Simulation summary

Formula  Space group  Method  Remark  Result
monoclinic Cl$_{4}$CsK$_{2}$Tl  P2/m  DFT-PBEsol  -  lowest optical phonon at the zone centre (negative if imaginary) 31.68 cm⁻¹; mean electronic relative permittivity 2.842; long-wavelength refractive index (mean over directions) 1.686
rhombohedral AsGePZn  R3m  PET-OMAD-S (machine-learned potential)  metallic, and in good metals electrons carry most of the heat; the lattice part leaves out scattering by electrons, so may be too high  lowest optical phonon at the zone centre (negative if imaginary) 64.01 cm⁻¹; mean lattice thermal conductivity at 300 K 18.35 W/(m K); lattice thermal conductivity across the c axis at 300 K 21.86 W/(m K); lattice thermal conductivity along the c axis at 300 K 11.34 W/(m K); mean lattice thermal conductivity at 300 K with a single isotope of each element 19.36 W/(m K)
In2Ga3N5  Imm2  DFT-PBEsol  -  lowest optical phonon at the zone centre (negative if imaginary) 90.03 cm⁻¹; mean lattice thermal conductivity at 300 K 55.49 W/(m K); mean lattice thermal conductivity at 300 K with a single isotope of each element 59.73 W/(m K)
MgPdGa  P-6m2  HSE12  -  lowest optical phonon at the zone centre (negative if imaginary) 75.97 cm⁻¹